Computed values

When YTe₂ [P4/nmm] is calculated with DFT-r2SCAN, the net magnetic moment is 0.00 μB/atom.
When NiFeO₂(OH) [R3m] is calculated with r2SCAN+U+rVV10, the net magnetic moment is 0.00 μB/atom.
We ran DFT-HSE06 on SrCaAg₂As₂ [P-3m1] and found that its net magnetic moment is 0.00 μB/atom.
We ran r2SCAN+rVV10 on WOsSi [F-43m] and found that its net magnetic moment is 0.00 μB/atom.
We ran DFT-r2SCAN on YPtSn [P6₃mc] and found that its net magnetic moment is 0.00 μB/atom.
When Sr₂UZrO₆ [P2₁/c] is calculated with r2SCAN+U (remark: the magnetic order is undecided), the net magnetic moment is 0.00 μB/atom.
When Zr3TaB6 [Amm2] is calculated with DFT-PBE, the net magnetic moment is 0.00 μB/atom.
We ran rev-vdW-DF2 on NaSnN [P63mc] and found that its net magnetic moment is 0.00 μB/atom.
When Fe₄Ta₂O₉ [C2] is calculated with DFT-r2SCAN, the net magnetic moment is 0.00 μB/atom.
When Zr₂Al [I4/mcm] is calculated with DFT-r2SCAN, the net magnetic moment is 0.00 μB/atom.
We ran DFT-r2SCAN on RbLiO [P4/nmm] and found that its net magnetic moment is 0.00 μB/atom.
We ran r2SCAN+rVV10 on CsWTc₂As₃ [P2₁/m] and found that its net magnetic moment is 0.00 μB/atom.
We ran r2SCAN+rVV10 on Th2(CN2)N2 [Fmmm] and found that its net magnetic moment is 0.00 μB/atom.
We ran r2SCAN+rVV10 on Cs5Lu3Cr2S10 [C2/m] and found that its net magnetic moment is 0.00 μB/atom.
We ran DFT-r2SCAN on Cr₄NiB₄H [Imm2] and found that its net magnetic moment is 0.00 μB/atom.
When Cd2CoO4 [Imma] is calculated with r2SCAN+U, the net magnetic moment is 0.00 μB/atom.